DFT results

1. Hg2SSe in R-3m: DFT-PBE c$_{13}$ 48.27 GPa, c$_{33}$ 87.83 GPa, c$_{44}$ 15.58 GPa, ν$_H$ 0.374, isotropic aggregate V$_P$ 3.017 km/s, shear sound speed (polycrystalline) 1.351 km/s
2. TiSiC$_2$ in #160: DFT-PBE c$_{13}$ 93.36 GPa, c$_{33}$ 363.5 GPa, c$_{44}$ 31.06 GPa, ν$_H$ 0.326
3. ZrMoN$_2$ in #123: DFT-PBEsol c$_{13}$ 134.4 GPa, c$_{33}$ 625.2 GPa, c$_{44}$ 90.54 GPa, ν$_H$ 0.318, isotropic aggregate V$_P$ 7.586 km/s, shear sound speed (polycrystalline) 3.920 km/s
4. Sc$_2$LuAlO$_6$ in #146: DFT-PBE c$_{13}$ 108.6 GPa, c$_{33}$ 254.8 GPa, c$_{44}$ 83.15 GPa, ν$_H$ 0.300, isotropic aggregate V$_P$ 7.155 km/s, shear sound speed (polycrystalline) 3.822 km/s
5. Zn$_3$SeTe$_2$ in #156: AM05 c$_{13}$ 29.02 GPa, c$_{33}$ 97.21 GPa, c$_{44}$ 22.25 GPa, ν$_H$ 0.288, isotropic aggregate V$_P$ 3.908 km/s, shear sound speed (polycrystalline) 2.133 km/s
6. Ca$_2$PbBr$_6$ in #164: DFT-PBE c$_{13}$ 29.03 GPa, c$_{33}$ 36.33 GPa, c$_{44}$ 19.02 GPa
7. Zn2AsI in R3m: vdW-DF-C09 c$_{13}$ 17.67 GPa, c$_{33}$ 55.51 GPa, c$_{44}$ 6.24 GPa, ν$_H$ 0.344, isotropic aggregate V$_P$ 3.390 km/s, shear sound speed (polycrystalline) 1.652 km/s
8. HfSi$_5$N$_8$ in #166: GFN1-xTB (tight binding) c$_{13}$ 130.1 GPa, c$_{33}$ 430.0 GPa, c$_{44}$ 143.4 GPa, ν$_H$ 0.220, isotropic aggregate V$_P$ 8.877 km/s, shear sound speed (polycrystalline) 5.316 km/s
9. CsKCdSe$_2$ in #115: DFT-PBEsol c$_{13}$ 19.34 GPa, c$_{33}$ 50.71 GPa, c$_{44}$ 6.10 GPa, ν$_H$ 0.353, isotropic aggregate V$_P$ 2.971 km/s, shear sound speed (polycrystalline) 1.416 km/s
10. WP in P-6m2: DFT-PBEsol c$_{13}$ 187.0 GPa, c$_{33}$ 549.0 GPa, c$_{44}$ 190.7 GPa
11. SnPtS$_4$ in #164: rev-vdW-DF2 c$_{13}$ 22.06 GPa, c$_{33}$ 29.25 GPa, c$_{44}$ 14.97 GPa, ν$_H$ 0.240
12. MgCd$_2$ZnSe$_4$ in #160: DFT-PBEsol c$_{13}$ 36.71 GPa, c$_{33}$ 89.65 GPa, c$_{44}$ 14.53 GPa, ν$_H$ 0.354, isotropic aggregate V$_P$ 3.899 km/s, shear sound speed (polycrystalline) 1.856 km/s